Calculated properties

Q: What does DFT-LDA give for Sc4Ru3Pd [Cmmm] (remark: doubtful: it includes the strain energy of another functional's geometry)?
A: The ΔE vs. P4/mmm order is -7.810 meV atom⁻¹.

Q: What does PET-OMat-S (machine-learned potential) give for TaNb2Mo3 [I4/mmm] (ordered I4/mmm structure with 56% unlike-atom pairs)?
A: The ΔE vs. P4/mmm order is 0.851 meV atom⁻¹.